DFT results

| compound | space group | functional | ΔE_f [eV atom⁻¹] |
|---|---|---|---|
| ZnGa2GeN4 | I-4 | r2SCANh | -0.49 |
| Lu2O2(SO3) | Cc | r2SCAN meta-GGA | -2.94 |
| ReCl4 | Fdd2 | r2SCAN+rVV10 | -0.85 |
| ScPd2Ge | Pnma | r2SCAN meta-GGA | -0.85 |